DFT results

Within PBEsol ΔSCF on r2SCAN+rVV10 geometries, a surface O atom (bonded to Si, and to Cr of the adsorbate; 0.1 Å above the adsorbate-free surface's top heavy atom) beside the adsorbed product of the step O-CrO2Cl* + H2O → O-CrO2(OH)* + HCl (earlier: CrO2Cl2 binds at O-H and loses Cl as HCl) on (101) face of alpha-cristobalite SiO2 carrying 4.9 hydroxyls per square nanometre as single silanols (coverage = 0.61/nm2) (remark: its lab check passed, but had no case like this; the product may have lower forms) is found to have an O 1s core-level binding energy (CLBE, from the surface's pre-adsorption vacuum level, aligned to one measured peak) of 537.63 eV and an O 1s CLS relative to the substrate component of -0.31 eV.
The band of the bend of OH bonded to two Hf (the 3rd highest in wavenumber of 3 such; 4 modes per cell) on hydroxylated m-HfO2(001) with 7.6 bridging OH/nm² (computational cell 1.1 nm² in area) was studied in r2SCAN+rVV10 (remark: not checked against measurements; less sure, as it couples to atoms that were held), where its absolute IR intensity A per cell (E-field perpendicular to the surface) equals 82 km/mol.